When trigonal VZrS₃Te (P3m1, No. 156) (on the lattice of HfZrS3Te) is calculated with r2SCAN+D3(BJ), the net moment is 0.2 μB per atom.